crystal	symmetry	theory	result
Y2Co3Si6	P-3m1	DFT (r2SCAN)	minimum plasma frequency over all directions 2.09 eV; max. eigenvalue of the ω_p tensor 4.02 eV; plasma energy along the a direction 4.02 eV; intraband plasma frequency for b-axis polarisation 4.02 eV; ħω_p,c 2.09 eV; r.m.s. velocity on the Fermi surface 4.77 10⁵ m/s
Ni9Si	Cmmm	DFT (r2SCAN)	minimum plasma frequency over all directions 4.07 eV; max. eigenvalue of the ω_p tensor 4.95 eV; plasma energy along the a direction 4.90 eV; intraband plasma frequency for b-axis polarisation 4.07 eV; ħω_p,c 4.95 eV; r.m.s. velocity on the Fermi surface 2.99 10⁵ m/s
BaCaSn2	Pmmn	DFT (r2SCAN)	minimum plasma frequency over all directions 1.17 eV; max. eigenvalue of the ω_p tensor 2.73 eV; r.m.s. velocity on the Fermi surface 4.04 10⁵ m/s; resistivity scaling figure of merit ρ_0 × λ 51.5 10⁻¹⁶ Ω m²; minimum ρλ over the transport axes 32.4 10⁻¹⁶ Ω m²; highest ρλ among the transport axes 124.6 10⁻¹⁶ Ω m²
Ba2HfTaO6	Fm-3m	DFT (r2SCAN)	minimum plasma frequency over all directions 3.59 eV; max. eigenvalue of the ω_p tensor 3.59 eV; plasma energy along the a direction 3.59 eV; intraband plasma frequency for b-axis polarisation 3.59 eV; ħω_p,c 3.59 eV; r.m.s. velocity on the Fermi surface 5.69 10⁵ m/s